We ran r2SCAN ΔSCF on HSE06 geometries on an O atom (bonded to 3 Al at 1.83 to 1.85 Å; 2.3 Å from the defect's centre; 2.7 Å into the amorphous Al2O3 from the interface) at an O vacancy (charge 0; 2.8 Å into the amorphous Al2O3 from the interface) in a stack of Al2O3 on (001) silicon (remark: atoms' shifts narrowly missed their lab check; one small model of the interface) and found that its ΔBE (O 1s, same atom, with defect minus without) is 0.21 eV.
When an O atom (of a hydroxyl; neighbours Ga at 1.89 Å (which has 4 O), In at 2.14 Å (4 O); H at 0.990 Å; 0.99 Å from the defect) at an O vacancy holding two H (charge +2; as one H on metal and a hydroxyl; the missing O was bonded to 1 In and 2 Ga; nearest metals Ga at 1.8 Å, In at 2.2 Å, Ga at 2.5 Å, Ga at 3.4 Å and Ga at 3.8 Å) in amorphous multicomponent oxide with In, Ga and Zn cations in a mole ratio of 2:3:1 is calculated with LAK ΔSCF on r2SCAN geometries (remark: a learned potential made the glass; without the cell's charged background, about 0.2 eV higher per unit of positive charge), the O 1s BE shift vs. mean O BE of the defect-free film is 1.53 eV.
When an O atom (bonded to N, and to Cu of the surface) of intact adsorbed N2O on bare (100)-oriented copper surface (coverage 0.99 per nm²) is calculated with r2SCAN ΔSCF on r2SCAN+rVV10 geometries (remark: not checked against measurements; at best metastable, as a reacted form is lower), the O 1s binding energy shift relative to O bonded to N in gas-phase N2O (work function of the adsorbate-free surface added) is -7.07 eV, the O 1s BE shift, initial-state part (adsorbate-free surface WF added, reference: O bonded to N in gas-phase N2O) is -2.26 eV and the O 1s BE shift due to final-state effects, referenced to O bound to N in N2O vapor (WF of the adsorbate-free surface added to the BE) is -4.81 eV.
When an O atom (bonded to P, and to Si of the surface) of intact adsorbed BuPO3H2 on amorphous SiO2 with 4.1 F per nm² (coverage 0.69 per nm²) is calculated with PBEsol ΔSCF on r2SCAN+rVV10 geometries (remark: not checked against measurements; one small patch, and a learned potential made the glass; the surface is metastable, as it has a lower form), the core-level O 1s binding-energy shift (relative to O bonded to P in gaseous BuPO3H2) is 2.48 eV.